Cs2NbCl2F4 (C2/m) by r²SCAN+rVV10 -> effective hole mass m_h along the reciprocal axis a* 14 m_e, m_h* (∥ c) 36 m_e, b-axis hole mass m_h,b 47 m_e